With r2SCAN+rVV10, we obtain for the reaction Si-H + HBr → Si-Br + H2 of one molecule with one Si-H bond in amorphous hydrogenated silicon carbonitride (a-SiCN:H) containing 39 at.% hydrogen (Si36N22C28H54 model) (at one 1.49 Å bond picked as typical, with the attacked Si bonded to 2 H and 2 C, and the leaving H to 1 Si, in the product) (remark: the glass is a bond-switching model) a Bader charge of the attacked Si of 2.70 e and a Bader charge of the molecule's Br of -0.70 e. With r2SCAN+rVV10, we obtain for the reaction Si-O + H2 → Si-H + H-O of one molecule with one Si-O bond in organosilicate glass (SiCOH) with one methyl group to three Si (modelled as Si30C10O55H30) (at one 1.61 Å bond picked as typical, with the attacked Si bonded to 4 O, and the leaving O to 2 Si at an angle of 132° to the bond, with the molecule beside it, before it reacts) (remark: the glass is a bond-switching model) a Bader charge of the attacked Si of 3.27 e, a Bader charge of the leaving O of -1.63 e, a Bader charge of the molecule's attacking H of 0.00 e and a Bader charge of the transferred H of 0.00 e. With r2SCAN+rVV10, we obtain for the reaction Si-CH3 + H2 → Si-H + CH4 of one molecule with one Si-CH3 bond in amorphous SiC:H dielectric whose H atomic fraction is 42% (represented by Si40C44H60) (at one 1.88 Å bond picked as typical, with the attacked Si bonded to 4 C, and the leaving C to 3 H and 1 Si at angles of 106°, 108° and 120° to the bond, before the molecule comes) (remark: the glass is a bond-switching model) a Bader charge of the attacked Si of 2.78 e and a Bader charge of the leaving C of -0.73 e. Calculations on the reaction Si-CH3 + HCl → Si-Cl + CH4 of one molecule with one Si-CH3 bond in porous carbon-doped oxide (SiCOH) with a methyl-to-silicon ratio of 2:3 (Si27C18O45H54 supercell) (at one 1.83 Å bond picked as typical, with the attacked Si bonded to 3 O and 1 C, and the leaving C to 3 H and 1 Si at angles of 110°, 111° and 111° to the bond, in the product) with r2SCAN+rVV10 (remark: the glass is a bond-switching model) yield a Bader charge of the attacked Si of 3.20 e and a Bader charge of the molecule's Cl of -0.76 e. Calculations on the reaction Si-O + H2O → Si-OH + H-O of one molecule with one Si-O bond in amorphous silicon oxyfluoride (SiOF) whose F atomic fraction is 7% (represented by Si36F8O68) (at one 1.63 Å bond picked for a low transition state and for a low product, with the attacked Si bonded to 4 O, and the leaving O to 2 Si at an angle of 123° to the bond, in the product) with r2SCAN+rVV10 (remark: the glass is a bond-switching model) yield a Bader charge of the attacked Si of 3.26 e, a Bader charge of the leaving O of -1.50 e, a Bader charge of the molecule's O of -1.46 e and a Bader charge of the transferred H of 0.68 e.